Simulation summary

Compound  Case  Method  Remark  Initial-state contribution to the O 1s core-level shift relative to O bonded to O in gas-phase O$_3$ [eV]
α-cristobalite SiO2(101) with 4.9 single silanols per nm²  O atom (in C4H12NO3Si; bonded to O and Si) of the adsorbed product of the step O-SiMe2(NMe2)* + O3 → O-SiMe(NMe2)(OOOMe)* (earlier: SiMe2(NMe2)2 binds at O-H and loses NMe2 as HNMe2), coverage 0.61 per nm²  r²SCAN ΔSCF on r²SCAN+rVV10 geometries  not checked against measurements; the product may have lower forms  -1.97